Computed values

rhombohedral AlGaO3 (space group R3c), +2% biaxial strain in the (11-20) plane
functional: MACE-MPA-0 (machine-learned potential)
energy difference ΔE with respect to the unstrained lattice: 8.899 meV per atom
mean in-plane stress (negative in compression): 7.388 GPa

zincblende indium phosphide, +1% biaxial strain in the (001) plane
functional: MACE-MPA-0 (machine-learned potential)
energy difference ΔE with respect to the unstrained lattice: 1.320 meV per atom
mean in-plane stress (negative in compression): 0.786 GPa